Calculations on LuNiGa (Pnma) (r2SCAN structure, axes b < a < c) with PBEsol + Boltzmann transport with a constant mean free path (remark: not checked against measurements) yield a transverse ordinary magnetoresistance Δρ/ρ0 (three-axis mean, B × mean free path = 100 T·nm) of 2.2 %, a transverse ordinary magnetoresistance Δρ/ρ0 (three-axis mean, B × mean free path = 1000 T·nm) of 48 %, an orbital magnetoresistance with field parallel to current (average of three axes, B times mean free path = 100 T nm) of 1.2 % and an orbital magnetoresistance with field parallel to current (average of three axes, B times mean free path = 1000 T nm) of 22 %.
Calculations on Pt2Al3 (P-3m1) (r2SCAN-relaxed structure) with r²SCAN with spin–orbit coupling + Boltzmann transport with a constant mean free path (remark: not checked against measurements) yield a transverse ordinary magnetoresistance Δρ/ρ0 (three-axis mean, B × mean free path = 100 T·nm) of 0.35 %, a transverse ordinary magnetoresistance Δρ/ρ0 (three-axis mean, B × mean free path = 1000 T·nm) of 14 %, an orbital magnetoresistance with field parallel to current (average of three axes, B times mean free path = 100 T nm) of 0.12 % and an orbital magnetoresistance with field parallel to current (average of three axes, B times mean free path = 1000 T nm) of 3.7 %.
With r²SCAN with spin–orbit coupling + Boltzmann transport with a constant mean free path, we obtain for D022 NbGa3 (r2SCAN-relaxed structure) (remark: not checked against measurements) a transverse ordinary magnetoresistance Δρ/ρ0 (three-axis mean, B × mean free path = 100 T·nm) of 2.7 %, a transverse ordinary magnetoresistance Δρ/ρ0 (three-axis mean, B × mean free path = 1000 T·nm) of 79 %, an orbital magnetoresistance with field parallel to current (average of three axes, B times mean free path = 100 T nm) of 0.57 % and an orbital magnetoresistance with field parallel to current (average of three axes, B times mean free path = 1000 T nm) of 6.9 %.
Calculations on KRh2As2 (I4/mmm) (r2SCAN structure) with HSE06 + Boltzmann transport with a constant mean free path (remark: not checked against measurements) yield a transverse ordinary magnetoresistance Δρ/ρ0 (three-axis mean, B × mean free path = 100 T·nm) of 0.99 %, a transverse ordinary magnetoresistance Δρ/ρ0 (three-axis mean, B × mean free path = 1000 T·nm) of 38 %, an orbital magnetoresistance with field parallel to current (average of three axes, B times mean free path = 100 T nm) of 0.18 % and an orbital magnetoresistance with field parallel to current (average of three axes, B times mean free path = 1000 T nm) of 8.0 %.
With r²SCAN with spin–orbit coupling + Boltzmann transport with a constant mean free path, we obtain for PtSn4 (Ccce) (r2SCAN structure, axes c < a < b) (remark: not checked against measurements) a transverse ordinary magnetoresistance Δρ/ρ0 (three-axis mean, B × mean free path = 100 T·nm) of 4.8 %, a transverse ordinary magnetoresistance Δρ/ρ0 (three-axis mean, B × mean free path = 1000 T·nm) of 140 %, an orbital magnetoresistance with field parallel to current (average of three axes, B times mean free path = 100 T nm) of 1.3 % and an orbital magnetoresistance with field parallel to current (average of three axes, B times mean free path = 1000 T nm) of 19 %.
Calculations on YAuSi (P63/mmc) (r2SCAN-relaxed structure) with r²SCAN + Boltzmann transport with a constant mean free path (remark: not checked against measurements) yield a transverse ordinary magnetoresistance Δρ/ρ0 (three-axis mean, B × mean free path = 100 T·nm) of 1.1 %, a transverse ordinary magnetoresistance Δρ/ρ0 (three-axis mean, B × mean free path = 1000 T·nm) of 40 %, an orbital magnetoresistance with field parallel to current (average of three axes, B times mean free path = 100 T nm) of 0.34 % and an orbital magnetoresistance with field parallel to current (average of three axes, B times mean free path = 1000 T nm) of 8.1 %.
With HSE06 + Boltzmann transport with a constant mean free path, we obtain for ScPtIn (P-62m) (r2SCAN-relaxed structure) (remark: not checked against measurements) a transverse ordinary magnetoresistance Δρ/ρ0 (three-axis mean, B × mean free path = 100 T·nm) of 1.4 %, a transverse ordinary magnetoresistance Δρ/ρ0 (three-axis mean, B × mean free path = 1000 T·nm) of 29 %, an orbital magnetoresistance with field parallel to current (average of three axes, B times mean free path = 100 T nm) of 0.66 % and an orbital magnetoresistance with field parallel to current (average of three axes, B times mean free path = 1000 T nm) of 10 %.
With r²SCAN + Boltzmann transport with a constant mean free path, we obtain for La4As3 (I-43d) (r2SCAN-relaxed structure) (remark: not checked against measurements; without dispersion, so weakly bound layers or chains may lie too far apart) a transverse ordinary magnetoresistance Δρ/ρ0 (three-axis mean, B × mean free path = 100 T·nm) of 2.5 %, a transverse ordinary magnetoresistance Δρ/ρ0 (three-axis mean, B × mean free path = 1000 T·nm) of 69 %, an orbital magnetoresistance with field parallel to current (average of three axes, B times mean free path = 100 T nm) of 1.5 % and an orbital magnetoresistance with field parallel to current (average of three axes, B times mean free path = 1000 T nm) of 15 %.
With HSE06 + Boltzmann transport with a constant mean free path, we obtain for CsCl-type TiRe (r2SCAN-relaxed structure) (remark: not checked against measurements) a transverse ordinary magnetoresistance Δρ/ρ0 (three-axis mean, B × mean free path = 100 T·nm) of 0.29 %, a transverse ordinary magnetoresistance Δρ/ρ0 (three-axis mean, B × mean free path = 1000 T·nm) of 11 %, an orbital magnetoresistance with field parallel to current (average of three axes, B times mean free path = 100 T nm) of 0.073 % and an orbital magnetoresistance with field parallel to current (average of three axes, B times mean free path = 1000 T nm) of 1.8 %.
Calculations on HgIn (R-3m) (r2SCAN structure) with HSE06 + Boltzmann transport with a constant mean free path (remark: not checked against measurements) yield a transverse ordinary magnetoresistance Δρ/ρ0 (three-axis mean, B × mean free path = 100 T·nm) of 1.1 %, a transverse ordinary magnetoresistance Δρ/ρ0 (three-axis mean, B × mean free path = 1000 T·nm) of 28 %, an orbital magnetoresistance with field parallel to current (average of three axes, B times mean free path = 100 T nm) of 0.68 % and an orbital magnetoresistance with field parallel to current (average of three axes, B times mean free path = 1000 T nm) of 21 %.
With PBEsol + Boltzmann transport with a constant mean free path, we obtain for alpha′-Ag3In (Pm-3m) (r2SCAN structure) (remark: not checked against measurements) a transverse ordinary magnetoresistance Δρ/ρ0 (three-axis mean, B × mean free path = 100 T·nm) of 1.5 %, a transverse ordinary magnetoresistance Δρ/ρ0 (three-axis mean, B × mean free path = 1000 T·nm) of 38 %, an orbital magnetoresistance with field parallel to current (average of three axes, B times mean free path = 100 T nm) of 1.1 % and an orbital magnetoresistance with field parallel to current (average of three axes, B times mean free path = 1000 T nm) of 26 %.
Calculations on RbAg5Se3 (P4/nbm) (r2SCAN-relaxed structure) with r²SCAN + Boltzmann transport with a constant mean free path (remark: not checked against measurements; its Fermi surface is small, so slight doping could change this greatly) yield a transverse ordinary magnetoresistance Δρ/ρ0 (three-axis mean, B × mean free path = 100 T·nm) of 2.9 %, a transverse ordinary magnetoresistance Δρ/ρ0 (three-axis mean, B × mean free path = 1000 T·nm) of 120 %, an orbital magnetoresistance with field parallel to current (average of three axes, B times mean free path = 100 T nm) of 0.87 % and an orbital magnetoresistance with field parallel to current (average of three axes, B times mean free path = 1000 T nm) of 13 %.
With PBEsol + Boltzmann transport with a constant mean free path, we obtain for YCuSi (P63/mmc) (r2SCAN-relaxed structure) (remark: not checked against measurements) a transverse ordinary magnetoresistance Δρ/ρ0 (three-axis mean, B × mean free path = 100 T·nm) of 1.9 %, a transverse ordinary magnetoresistance Δρ/ρ0 (three-axis mean, B × mean free path = 1000 T·nm) of 66 %, an orbital magnetoresistance with field parallel to current (average of three axes, B times mean free path = 100 T nm) of 0.34 % and an orbital magnetoresistance with field parallel to current (average of three axes, B times mean free path = 1000 T nm) of 7.3 %.
With r²SCAN + Boltzmann transport with a constant mean free path, we obtain for Li3Pd (Fm-3m) (r2SCAN-relaxed structure) (remark: not checked against measurements) a transverse ordinary magnetoresistance Δρ/ρ0 (three-axis mean, B × mean free path = 100 T·nm) of 1.3 %, a transverse ordinary magnetoresistance Δρ/ρ0 (three-axis mean, B × mean free path = 1000 T·nm) of 23 %, an orbital magnetoresistance with field parallel to current (average of three axes, B times mean free path = 100 T nm) of 0.35 % and an orbital magnetoresistance with field parallel to current (average of three axes, B times mean free path = 1000 T nm) of 5.2 %.
Calculations on LaB2C2 (P4/mbm) (r2SCAN-relaxed structure) with PBEsol + Boltzmann transport with a constant mean free path (remark: not checked against measurements) yield a transverse ordinary magnetoresistance Δρ/ρ0 (three-axis mean, B × mean free path = 100 T·nm) of 0.46 %, a transverse ordinary magnetoresistance Δρ/ρ0 (three-axis mean, B × mean free path = 1000 T·nm) of 15 %, an orbital magnetoresistance with field parallel to current (average of three axes, B times mean free path = 100 T nm) of 0.078 % and an orbital magnetoresistance with field parallel to current (average of three axes, B times mean free path = 1000 T nm) of 3.0 %.
With HSE06 + Boltzmann transport with a constant mean free path, we obtain for HfV2H4 (I41/a) (r2SCAN-relaxed structure) (remark: not checked against measurements) a transverse ordinary magnetoresistance Δρ/ρ0 (three-axis mean, B × mean free path = 100 T·nm) of 1.4 %, a transverse ordinary magnetoresistance Δρ/ρ0 (three-axis mean, B × mean free path = 1000 T·nm) of 41 %, an orbital magnetoresistance with field parallel to current (average of three axes, B times mean free path = 100 T nm) of 0.86 % and an orbital magnetoresistance with field parallel to current (average of three axes, B times mean free path = 1000 T nm) of 18 %.
With r²SCAN + Boltzmann transport with a constant mean free path, we obtain for YCu4Al8 (I4/mmm) (r2SCAN-relaxed structure) (remark: not checked against measurements) a transverse ordinary magnetoresistance Δρ/ρ0 (three-axis mean, B × mean free path = 100 T·nm) of 3.4 %, a transverse ordinary magnetoresistance Δρ/ρ0 (three-axis mean, B × mean free path = 1000 T·nm) of 83 %, an orbital magnetoresistance with field parallel to current (average of three axes, B times mean free path = 100 T nm) of 1.6 % and an orbital magnetoresistance with field parallel to current (average of three axes, B times mean free path = 1000 T nm) of 23 %.
Calculations on alpha-titanium silicon carbide (r2SCAN-relaxed structure) with r²SCAN + Boltzmann transport with a constant mean free path (remark: not checked against measurements) yield a transverse ordinary magnetoresistance Δρ/ρ0 (three-axis mean, B × mean free path = 100 T·nm) of 0.99 %, a transverse ordinary magnetoresistance Δρ/ρ0 (three-axis mean, B × mean free path = 1000 T·nm) of 19 %, an orbital magnetoresistance with field parallel to current (average of three axes, B times mean free path = 100 T nm) of 0.35 % and an orbital magnetoresistance with field parallel to current (average of three axes, B times mean free path = 1000 T nm) of 5.2 %.
With LAK + Boltzmann transport with a constant mean free path, we obtain for LuNiSn (Pnma) (r2SCAN structure, axes b < a < c) (remark: not checked against measurements) a transverse ordinary magnetoresistance Δρ/ρ0 (three-axis mean, B × mean free path = 100 T·nm) of 2.3 %, a transverse ordinary magnetoresistance Δρ/ρ0 (three-axis mean, B × mean free path = 1000 T·nm) of 44 %, an orbital magnetoresistance with field parallel to current (average of three axes, B times mean free path = 100 T nm) of 1.4 % and an orbital magnetoresistance with field parallel to current (average of three axes, B times mean free path = 1000 T nm) of 25 %.
With r²SCAN with spin–orbit coupling + Boltzmann transport with a constant mean free path, we obtain for Pd3In (Pm-3m) (r2SCAN-relaxed structure) (remark: not checked against measurements) a transverse ordinary magnetoresistance Δρ/ρ0 (three-axis mean, B × mean free path = 100 T·nm) of 1.1 %, a transverse ordinary magnetoresistance Δρ/ρ0 (three-axis mean, B × mean free path = 1000 T·nm) of 36 %, an orbital magnetoresistance with field parallel to current (average of three axes, B times mean free path = 100 T nm) of 0.49 % and an orbital magnetoresistance with field parallel to current (average of three axes, B times mean free path = 1000 T nm) of 13 %.
Calculations on fluorite-type LuH2 (Fm-3m) (r2SCAN structure) with PBEsol + Boltzmann transport with a constant mean free path (remark: not checked against measurements) yield a transverse ordinary magnetoresistance Δρ/ρ0 (three-axis mean, B × mean free path = 100 T·nm) of 0.056 %, a transverse ordinary magnetoresistance Δρ/ρ0 (three-axis mean, B × mean free path = 1000 T·nm) of 4.8 %, an orbital magnetoresistance with field parallel to current (average of three axes, B times mean free path = 100 T nm) of 0.060 % and an orbital magnetoresistance with field parallel to current (average of three axes, B times mean free path = 1000 T nm) of 5.0 %.
Calculations on Zr3O (R-3c) (r2SCAN structure) with r²SCAN with spin–orbit coupling + Boltzmann transport with a constant mean free path (remark: not checked against measurements) yield a transverse ordinary magnetoresistance Δρ/ρ0 (three-axis mean, B × mean free path = 100 T·nm) of 2.5 %, a transverse ordinary magnetoresistance Δρ/ρ0 (three-axis mean, B × mean free path = 1000 T·nm) of 71 %, an orbital magnetoresistance with field parallel to current (average of three axes, B times mean free path = 100 T nm) of 0.96 % and an orbital magnetoresistance with field parallel to current (average of three axes, B times mean free path = 1000 T nm) of 13 %.
With PBEsol + Boltzmann transport with a constant mean free path, we obtain for copper(I) phosphide (P-3m1) (r2SCAN-relaxed structure) (remark: not checked against measurements; the lattice has imaginary phonons at 295 K in one or more functionals) a transverse ordinary magnetoresistance Δρ/ρ0 (three-axis mean, B × mean free path = 100 T·nm) of 0.98 %, a transverse ordinary magnetoresistance Δρ/ρ0 (three-axis mean, B × mean free path = 1000 T·nm) of 32 %, an orbital magnetoresistance with field parallel to current (average of three axes, B times mean free path = 100 T nm) of 0.41 % and an orbital magnetoresistance with field parallel to current (average of three axes, B times mean free path = 1000 T nm) of 13 %.
With LAK + Boltzmann transport with a constant mean free path, we obtain for rock-salt yttrium monoselenide (Fm-3m) (r2SCAN-relaxed structure) (remark: not checked against measurements; the lattice has imaginary phonons at 295 K in one or more functionals) a transverse ordinary magnetoresistance Δρ/ρ0 (three-axis mean, B × mean free path = 100 T·nm) of 0.69 %, a transverse ordinary magnetoresistance Δρ/ρ0 (three-axis mean, B × mean free path = 1000 T·nm) of 12 %, an orbital magnetoresistance with field parallel to current (average of three axes, B times mean free path = 100 T nm) of 0.35 % and an orbital magnetoresistance with field parallel to current (average of three axes, B times mean free path = 1000 T nm) of 3.0 %.